Computed values

| Compound | System | Method | Remark | Result |
|---|---|---|---|---|
| the reaction cyclo[CH(SiI3)CHCHCHCH]* → (Cp)* + SiI3* on Ni-terminated δ-Ni2Si(100) (axes b < a < c) | - | RPBE//rev-vdW-DF2 | not checked against measurements | reaction energy with each species adsorbed separately -1.44 eV |
| amorphous TiO₂ surface with an OH density of 4.1 nm⁻² | reaction O-H* + HfCl4 → O-HfCl3* + HCl at a full inhibitor layer of trimethoxy(propyl)silane (bound by Si(nPr)(OMe)3 + H* → SiC5H13O2* + CH4O; 2.0 per nm²), less one molecule per cell,, 1.46 nm² periodic slab model | ωB97M-V//r2SCAN+rVV10 | not checked against measurements; one patch of a glass that a learned potential made | ΔE_r for forming the adsorbed products from the non-interacting reactants -1.38 eV; E(separated products) − E(separated reactants) -0.81 eV |